HSE06 hybrid DFT predicts that Pb4GeTe5(11-20) surface (R-3m, #166) (8.9 Å thick layer) has a theoretical band gap of 1.3 eV.

r2SCAN meta-GGA predicts that Sc8Fe2In3Ga3 (I4/mmm) has a formation energy of -0.4 eV/atom.

r2SCAN meta-GGA gives Nb substituting for V in MgVO3 (Cmcm) (1 in 8) a net spin moment of the cell of 8 μB and a largest spin moment on one atom of 0.848 μB.

r2SCAN+rVV10 gives neutral antisite Co on the Pd sublattice in Co2PdNi6 (C2/m, #12) (36-atom supercell, elemental reference states) (remark: doubtful: it includes the strain energy of another functional's geometry) a formation energy of -0.2 eV.

DFT-LDA gives Sc2Te3(010) surface (P21/m, #11) (4.1 Å thick layer) an electron affinity of 4.6 eV.

HSE06 hybrid DFT predicts that the (110) surface of RuPdAs (F-43m) (8.1 Å film) (remark: doubtful: it includes the strain energy of another functional's geometry) has a surface energy of 1.5 J/m2.

r2SCAN-L predicts that Rb2InBiI6 (Fm-3m, #225) has a mean electron effective mass of 0.12 m_e.

DFT (PBEsol) predicts that ScPb2BiO6(010) surface (P21/c, #14) (8.8 Å thick layer) has an electron affinity of 5.0 eV.

r2SCAN meta-GGA gives MnRh6Cd5 (Cmmm, #65) a volume of 16 Å³/atom.

N12 predicts that NbCu2(10-11) surface (P6/mmm, #191) (10.5 Å thick layer) (remark: doubtful: it includes the strain energy of another functional's geometry) has a surface energy of 2.1 J/m2.

r2SCAN meta-GGA gives a neutral Ba monovacancy in BaLa2FeS5 (I4/mcm, #140) (36 atoms/cell) a net spin moment of the cell of 18 μB and a largest spin moment on one atom of 3.507 μB.

HISS gives the (100) surface of NaHgPS4 (I-4) (9.5 Å film) (remark: doubtful: it includes the strain energy of another functional's geometry) a surface energy of 0.1 J/m2.

vdW-DF-C09 gives LaScPt2Ge2(10-10) surface (P-3m1, #164) (11.3 Å thick layer) a work function of 4.6 eV.

BEEF-vdW predicts that neutral antisite Ta on the Te sublattice (site 2 of 3) in TaW3S5Te3 (Pm, #6) (24 atoms/cell) has a density of states within about 0.4 eV of the Fermi level of 0.172 states/eV per atom.

r2SCAN meta-GGA gives neutral antisite Mg on the Zn sublattice (site 2 of 3) in MgZnSe2 (Cm, #8) (24 atoms/cell) a theoretical widest gap near the Fermi level of 2.610 eV and a theoretical gap between filled and empty levels of 2.610 eV.

HSE06 hybrid DFT predicts that Fe3CoPt4(110) surface (P4/mmm, #123) (3.8 Å thick layer) (remark: doubtful: the cells may be in different spin or electronic states, so their differences needn't come from the stated change) has a work function of 4.8 eV.

r2SCAN meta-GGA gives the (11-20) surface of Ga3N2P (P3m1) (6.8 Å film) an electron affinity of 4.1 eV.

r2SCAN+D3(BJ) gives a sheet of SnGe5S4Se8 an ionization energy of 6.0 eV.

HSE06+D3(BJ) gives a nanosheet of SrThBr6 (Pmma, #51) (layer count 2) a theoretical band gap of 3.8 eV.

DFT-LDA predicts that MgHf2Ir3 (P4/mmm, #123) (remark: doubtful) has a density of states within about 0.2 eV of the Fermi level of 0.451 states/eV per atom.

DFT (PBEsol) predicts that Rb2Li4Ac2Bi3Sb (Cm) (remark: doubtful) has a mean electron effective mass of 0.53 m_e.

CAM-B3LYP gives W2MoSe2S2Te2 (Cm) a theoretical band gap of 4.2 eV.

r2SCAN meta-GGA gives PtNiGe2(010) surface (P21/m, #11) (7.2 Å thick layer) a theoretical band gap of 0.0 eV.

r2SCAN meta-GGA predicts that Sn substituting for Sc in ScAs (P63/mmc) (1 in 16) has a lattice constant a of 3.886 Å, a lattice constant c of 12.93 Å, a mean distance from the doped site to its 6 nearest neighbours of 2.823 Å and a change in volume per atom of 0.992 %.